When KMgAs in P4/nmm (temperature: 300) is calculated with DFT (PBEsol), the κL in the highest-conductivity direction (BTE, PBEsol, 300 K) is 4.96 W m-1 K-1, the average lattice thermal conductivity of the isotopically pure crystal at room temperature (BTE, PBEsol) is 3.91 W m-1 K-1, the 4ph share of the total scattering rate of heat-carrying phonons in a PBEsol phonon BTE calculation at room temperature is 13 %, the phonon mean free path at 50% cumulative lattice thermal conductivity at room temperature (BTE, PBEsol) is 19.2 nm, the PBEsol lattice thermal conductivity κa at room temperature from the Peierls–Boltzmann equation is 4.96 W m-1 K-1 and the lattice thermal conductivity along the b axis at room temperature from the Boltzmann transport equation with PBEsol is 4.96 W m-1 K-1.